[DFT (r2SCAN)] α-aluminium oxide, O vacancy defect complexed with an O vacancy defect, net charge +2 e (remark: the vacancy's electrons may be shared out unevenly): 2-atom average of the Al net atomic charge (Bader) at 1.4 Å from the defect center = 1.81 e, 2-atom average of the O net atomic charge (Bader) at 2.3 Å from the defect center = -1.71 e, 2-atom average of the O net atomic charge (Bader) at 2.9 Å from the defect center = -1.70 e, 2-atom average of the Al net atomic charge (Bader) at 2.9 Å from the defect center = 2.48 e, 2-atom average of the Al net atomic charge (Bader) at 3.3 Å from the defect center = 2.46 e, 2-atom average of the O net atomic charge (Bader) at 3.3 Å from the defect center = -1.68 e
[DFT (r2SCAN)] wurtzite AlN (space group P63mc), Ge on Al's site next to interstitial H, charge 0, atom: Al with 1 H at 1.80 Å and 4 N at 1.90 to 1.95 Å, 1.8 Å from the defect: ground-state q_Bader(Al) = 2.42 e, shift in the QTAIM atomic charge of Al from its value in the defect-free crystal = 0.01 e
[r²SCAN on r²SCAN+rVV10 geometries] clean RuAl(110) surface, surface Al atom (bonded to 6 Ru and 4 Al, and to Al of the adsorbate; 0.1 Å below the adsorbate-free surface's top heavy atom) beside intact adsorbed AlMe2Cl, surface concentration Γ = 1.00 nm⁻² (remark: at best metastable, as a reacted form is lower): Bader atomic charge q(Al) in the electronic ground state = 1.77 e, Bader charge of Al with the core hole (hole charge included) = 0.16 e
[r²SCAN on r²SCAN+rVV10 geometries] clean NiAl(110) surface, surface Al atom (bonded to 6 Ni and 3 Al, and to F of the adsorbate; 0.1 Å above the adsorbate-free surface's top heavy atom) beside reacted WF6 (split into F5W (on Al and Ni) and F (on Al)), surface concentration Γ = 1.08 nm⁻² (remark: other products may be lower): Bader atomic charge q(Al) in the electronic ground state = 1.87 e, Bader charge of Al with the core hole (hole charge included) = 0.48 e